Calculated properties

MgPt<sub>5</sub> (Cmmm) was studied in EAM (force field), where its volume equals 15.4 Å^3/atom. B<sub>5</sub>P<sub>4</sub>Sb (Imm2) was studied in PET-OMAD-S (machine-learned potential), where its volume equals 12.6 Å^3/atom. Within PBEsol+DMFT, NbAu<sub>2</sub> (P6/mmm) is found to have a largest persistent d-electron local moment in the paramagnet of 0.097 μ_B, a max. d-shell μ<sub>inst</sub> of 1.772 μ_B and a quasiparticle mass enhancement of 1.116. Within PBEsol, HfWRuC (P-6m2) is found to have a bulk resistivity at room temperature of 31.0 uOhm cm. Within PET-OMat-S (machine-learned potential), SnGe<sub>2</sub>SiSe<sub>8</sub> (P-4) (remark: without LO-TO splitting) is found to have a highest phonon wavenumber at q = 0 (without LO–TO splitting) of 418 cm-1. Rb2AuBr (P4/mmm) was studied in HSE06, where its calculated min. direct gap equals 2.993 eV. Within HSE06, Ag<sub>2</sub>ZnSiO<sub>4</sub> (Pc) (under uniaxial strain of -1% in the [001] direction) is found to have a longest O–X distance (X = first-shell neighbor) of 1.641 Å and an average lateral strain of 0.401 %. Within PET-MAD-S 1.6 (machine-learned potential), ordered Al<sub>0.5</sub>Ga<sub>0.5</sub>N (R3m) (remark: without LO-TO splitting) is found to have a highest phonon wavenumber at q = 0 (without LO–TO splitting) of 794 cm-1. NiAu3In2 (P-3m1) was studied in SCAN+rVV10, where its volume equals 17.1 Å^3/atom. Within optB88-vdW+U, SrCo2CuO4 (P4/mmm) is found to have a net spin moment of 0.87 μ_B/atom. Within PET-MAD-S 1.6+D3(BJ) (machine-learned potential), In<sub>4</sub>GaAl<sub>3</sub>Sb<sub>8</sub> (I-4m2) (remark: without LO-TO splitting) is found to have a highest phonon wavenumber at q = 0 (without LO–TO splitting) of 309 cm-1. AuBrCl (P21/m) was studied in rVV10, where its B<sub>0</sub> equals 22 GPa. Within rVV10, CdAl<sub>2</sub>SnO<sub>6</sub> (P-3m1) (remark: without LO-TO splitting) is found to have a highest phonon wavenumber at q = 0 (without LO–TO splitting) of 829 cm-1. MoP (Cmcm) was studied in rev-vdW-DF2, where its DOS within ~0.2 eV of E<sub>F</sub> equals 0.617 states/eV per atom and its ⟨v<sub>F</sub>⟩ equals 5.032 10⁵ m/s. Within WC, Zr5Ir (Cmmm) (on the lattice of Nb5Ir) is found to have a DOS within ~0.2 eV of E<sub>F</sub> of 1.173 states/eV per atom. Rb<sub>2</sub>InBiIBr<sub>5</sub> (P1) (using the K<sub>2</sub>InBiIBr<sub>5</sub> cell parameters) was studied in PBEsol (remark: doubtful), where its mean clamped-ion dielectric constant equals 6.159 and its isotropically averaged refractive index n(λ → ∞) equals 2.482. Ca<sub>3</sub>SnF<sub>2</sub> (Cmcm) ((001) plane strained biaxially by +1.6%) was studied in PBEsol, where its E(ε) − E(0) equals 2.709 meV atom⁻¹ and its mean in-plane stress (negative in compression) equals 1.189 GPa. Within PBEsol, Sb4BNAs4 (I-4) is found to have a volume of 21.6 Å^3/atom. GaBr<sub>2</sub> (C2/m) was studied in PBEsol+D4 (remark: doubtful: it relaxed to a cell whose proportions differ from the given one's by over 8%), where its volume equals 29.7 Å^3/atom. Within PBEsol, TiIr<sub>2</sub> (Cmmm) is found to have a longitudinal sound speed in the polycrystalline material of 5.418 km/s, a S-wave velocity of the polycrystalline material of 2.978 km/s and a θ<sub>D</sub> from the mean sound velocity of 407.2 K. Within LDA, In<sub>2</sub>GeF<sub>4</sub> (I4/mmm) is found to have a hole effective mass (harmonic mean over directions) of 2.091 m₀, a Voigt–Reuss–Hill shear modulus of 20.57 GPa, a VRH-averaged elastic modulus E of 53.45 GPa, a C<sub>11</sub> of 75.43 GPa and a C<sub>12</sub> of 51.93 GPa. ScO2 (P-1) was studied in PBEsol, where its softest optical mode frequency at q = 0 (negative if unstable) equals 91.86 cm-1. GePb<sub>3</sub>C<sub>3</sub>Sn (Amm2) was studied in HISS, where its θ<sub>D</sub> from the mean sound velocity equals 299.9 K. CGe7 (P3m1) was studied in GFN1-xTB (tight binding), where its DOS within ~0.2 eV of E<sub>F</sub> equals 0.165 states/eV per atom.